DFT results

We ran rev-vdW-DF2 on CH2CNC adsorbed on Ru(0001) precovered with 9.8 O per nm² (1.02 nm² cell) and found that its minimum bond length from adsorbed-species carbon to surface ruthenium is 1.99 Å, its minimum bond length from adsorbed-species nitrogen to surface ruthenium is 2.23 Å, its d_max(C-N) within the adsorbate is 1.40 Å, its C–C bond length in the adsorbate is 1.42 Å and its d_max(C-H) within the adsorbate is 1.10 Å.